- Ru3Pt on amorphous ZrO2: r2SCAN (remark: a learned potential made the glass; this method failed a lab check: effective work function on HfO₂) effective work function of the metal on the dielectric 4.642 eV
- crystalline Ta3ScN4 on amorphous ZrO2 with 4.5 O/nm² between them: r2SCAN (remark: a learned potential made the glass; this method failed its lab check) effective work function of the metal on the dielectric 4.229 eV
- Al<sub>3</sub>In deposited on Al<sub>2</sub>O<sub>3</sub>: r2SCAN (remark: a learned potential made the glass; this method failed a lab check: effective work function on HfO₂) effective work function of the metal on the dielectric 3.687 eV
- Zr3Nb on amorphous HfSiO4: r2SCAN (remark: a learned potential made the glass; this method failed a lab check: effective work function on HfO₂) effective work function of the metal on the dielectric 3.901 eV
- Ni<sub>3</sub>Ti deposited on ZrO<sub>2</sub>: r2SCAN (remark: a learned potential made the glass; this method failed a lab check: effective work function on HfO₂) effective work function of the metal on the dielectric 4.134 eV
- Ti<sub>3</sub>Ni deposited on Al<sub>2</sub>O<sub>3</sub>: r2SCAN (remark: a learned potential made the glass; this method failed a lab check: effective work function on HfO₂) effective work function of the metal on the dielectric 3.650 eV
- crystalline Tc<sub>3</sub>Ta deposited on ZrO<sub>2</sub>, with 7 O/nm² at the interface: r2SCAN (remark: a learned potential made the glass; this method failed its lab check) effective work function of the metal on the dielectric 4.555 eV
- crystalline MoYN<sub>2</sub> deposited on HfO<sub>2</sub>, with 7 O/nm² at the interface: r2SCAN (remark: a learned potential made the glass; this method failed its lab check) effective work function of the metal on the dielectric 4.539 eV